Computed values

- VIr$_2$RuO$_8$ in Cmm2, at the lattice parameters of RuIr$_2$NbO$_8$: revPBE net spin moment 0.07 Bohr magnetons per atom
- Mn6PtNi5 in P2/m, -3.6% biaxial strain in the (010) plane: PBEsol net spin moment 2.18 Bohr magnetons per atom